Computed values

According to r²SCAN, Zr2CoAl3 (space group R-3m) has a volume increase of the magnetic state relative to the nonmagnetic state of 1.68 % and a magnetic deformation Σ_M of 0.48 %.